First-principles data

compound & space group & system & method & remark & result \\
\hline
bare Au(111) substrate & - & ordered monolayer of the phosphonic acid C6H2F5O3P (R-PO(OH)2 → RPO3H* + ½ H2, R = pentafluorophenyl), surface density 3.43 molecules per nm², 2 in each cell & BEEF-vdW on rev-vdW-DF2 geometries & this kind of calculation missed its lab check; such changes were mostly too negative; without the herringbone reconstruction & Φ$_{coated}$ − Φ$_{uncoated}$ 0.92 eV \\
Mg1 Se2 Zn1 & P$\bar{4}$m2, No. 115 & Si at an interstitial site (Si$_{i}$), chemically ordered alloy & r2SCAN+rVV10 & the guest may have taken a host atom's site & nearest-neighbour distance d$_{NN}$ of Si (neighbour: Se), charge +4 2.29 Å \\
elementary step CH$_3$* + * → CH$_2$* + H* on Ni$_2$Al$_3$(10$\bar{1}$1) with Al termination & - & - & RPBE//rev-vdW-DF2 & - & barrier height from the adsorbed reactant to the transition state 1.50 eV \\
breaking of the Sn-O bond in a cluster model of SnO$_2$, Sn(OH)F$_2$-OSn(OH)$_3$, on reaction with HCl in the aqueous phase & - & via initial addition of the incoming ligand to the metal, 1 M etchant as a preformed complex, 3 added explicit waters & ωB97M-V/SMD//B3LYP-D4 & this method missed its lab check; the metal has fewer neighbors than in many solids, so may react far more easily than its film; the metal may hold too few waters; ωB97M-V's barriers on metals are below measured ones; forms with a further bridge, which can be much lower, were left out & Gibbs free energy of activation ΔG‡ at 25 °C for the greatest climb from the reactants or any previously reached minimum 57.0 kJ/mol; log10 k (Eyring, per bond, k in s⁻¹, 25 °C, 1 M preassociated etchant) 2.8 \\
hydroxylated β-Ga2O3(010), with 5.8 terminal OH and 5.8 bridging OH per nm² & - & C atom (in C2H3O2; bonded to 2 O and C) of the adsorbed product of the step OH* + AcOH → OAc* + H2O, coverage 0.73 per nm² & PBEsol ΔSCF on r2SCAN+rVV10 geometries & its lab check passed, but had no case like this; the product may have lower forms; less sure, as electrons probably drifted into a level that the hole pulls down & C 1s BE (vs. E$_{vac}$ of the adsorbate-free surface, one-point calibration to experiment) 293.63 eV \\
alpha-Al$_2$O$_3$ & R$\bar{3}$c, No. 167 & substitutional N impurity at the O site (N$_{O}$), spin-polarized, total moment 0 μB at charge state +3 and 1 μB at charge state +2 & DD-r2SCAN & it has rearranged away from the named sites & configuration coordinate displacement ΔQ for the +3/+2 transition 3.52 amu^½ Å; largest single-atom relaxation between charge states +3 and +2 0.55 Å \\
H-covered Si(001)-2×1 & - & band of the bend of GeH bonded to B, Ge and two Si (mixed with the Ge-B stretch of BH2 bonded to two Ge; 2 modes per cell) at the reacting site after the step BH3(g) + H* → BH2* + H2(g) (at a surface Ge atom next to Ge), 2.4 nm² cell & PBEsol & not checked against measurements; the product may have lower forms; rough, from few k-points & in-plane infrared intensity I$_x$ + I$_y$ per cell 260 km/mol \\
amorphous In-Ga-Zn oxide (In:Ga:Zn = 1:3:6) & - & O atom (of a hydroxyl; neighbours Zn at 1.98 Å (which has 4 O), Zn at 2.05 Å (4 O), Zn at 2.08 Å (4 O); H at 0.997 Å; 1.0 Å from the defect) at interstitial H (charge +1; as a hydroxyl; nearest metals Zn at 2.4 Å, Zn at 2.4 Å, Zn at 2.5 Å, Ga at 2.6 Å and Zn at 2.6 Å) & r2SCAN with a full core hole & such values missed their lab check; a learned potential made the glass & defect-induced shift of the same atom's O K-edge onset 1.74 eV; O K-edge absorption centroid shift relative to the same atom without the defect 1.34 eV \\
Rh(C$_2$H$_4$)$_2$* dissociation into Rh(C$_2$H$_4$)* and C$_2$H$_4$* on Rh(100) & - & - & rev-vdW-DF2 & this method puts whole depositions too far uphill & reaction energy with each species adsorbed separately -0.01 eV \\
α-cristobalite SiO$_2$(101) surface with 2.4 OSi(CH3)3 and 2.4 OH groups per nm² & - & O atom (in a molecule with no bond to the surface; bonded to 2 H; accepting an H bond from O, donating 2 H bonds to O) of intact adsorbed H2O, coverage 0.61 × 10¹⁴ cm⁻² & r2SCAN ΔSCF on r2SCAN+rVV10 geometries & not checked against measurements; one of several forms of this termination & O 1s binding energy shift relative to O bonded to 2 H in gas-phase H$_2$O -2.19 eV; O 1s XPS shift due to initial-state effects, relative to O with 2 bonded H neighbors in H$_2$O vapor -0.32 eV; final-state term of ΔBE(O 1s) vs. gas-phase H$_2$O (reference O bonded to 2 H) -1.87 eV \\
low-density amorphous InGaZnO$_4$ (5.53 g/cm³) & - & O atom (neighbours Ga at 1.84 Å (which has 4 O), Zn at 1.89 Å (4 O), Zn at 1.95 Å (4 O)), quenched sample no. 8, free of defects, convolved with a 1 eV broadening function, energies calibrated on the observed peak of ZnO & r2SCAN with half a core hole & not checked against measurements; a learned potential made the glass & σ$_{peak}$ of the O K-edge absorption (single peak) 1.38 Mb \\
SiHCl$_3$* → SiHCl$_2$* + Cl* on Ni/Si-terminated NiSi(111) with 8.6 preadsorbed CO per nm² & - & lateral cell area: 1.16 nm² & harmonic transition-state theory on optB88-vdW//rev-vdW-DF2 & the same calculation in rev-vdW-DF2 missed its lab check on clean surfaces' barriers; the surface itself rearranges; the layer rearranges into a higher form than its reference, and a lower one may exist; the barrier may be too high, as the path starts above the reactants' lowest state; further bonds break past the saddle & log10 of the reverse rate coefficient in s⁻¹ per surface site at 300 °C, for unit coverages of the reacting species -7.8 \\